Calculated properties

## GeLaZn in P6/mmm
MACE-MPA-0 (machine-learned potential) results
bulk modulus B: 60 GPa